Calculated properties

r2SCAN+rVV10 run on H-precovered GaP(001)-(2×2), reaction site excepted, reaction CH3* → CH3(g) (desorption of a radical) at a surface P atom, one H on each dimer, a neighbouring P bears H, 1.18 nm² cell finished: length of the P-C bond before it breaks = 1.84 Å